Calculated properties

With rev-vdW-DF2//r2SCAN+rVV10, we obtain for the reaction [C2H5S]* + Ru(EtCp)2 → EtCp* + [C2H5S]Ru(EtCp) (Ru(EtCp)2 = bis(ethylcyclopentadienyl)ruthenium) at a full inhibitor layer of ethanethiol (bound by EtSH → C2H5S* + ½ H2; 5.0 per nm²), less one molecule per cell, on clean TiN(100) surface (1.78 nm² periodic slab model) (remark: not checked against measurements) a reaction energy (from the separated reactants to the separated products) of 2.63 eV.